First-principles data

* ZrBH in No. 194: PBE bulk modulus 185 GPa
* BaSF in No. 64: r²SCAN bulk modulus 52 GPa
* BaEuSi2O6 in No. 4: r²SCAN bulk modulus 61 GPa
* HoIrB2 in No. 62: PBE bulk modulus 198 GPa
* L12 VPt3: r²SCAN bulk modulus 251 GPa
* HfNbGaC in P3m1: r²SCAN bulk modulus 165 GPa
* MgCuGe in P4/nmm: r²SCAN bulk modulus 84 GPa
* Mg2RuZn in No. 216: r²SCAN bulk modulus 101 GPa
* LiWS2 in P21/m: r²SCAN bulk modulus 90 GPa
* DyMg4 in No. 11, without spin polarization: PBE bulk modulus 39 GPa
* Ti4NiCu in P4/mmm: r²SCAN bulk modulus 142 GPa
* Eu4As2O in I4/mmm: r²SCAN+rVV10 bulk modulus 59 GPa
* EuMoN2 in No. 166: PBE bulk modulus 210 GPa
* VO in No. 221, without spin polarization: PBE bulk modulus 258 GPa
* EuSiO3 in No. 221: PBE bulk modulus 176 GPa
* PrGa2 in No. 191: PBE bulk modulus 69 GPa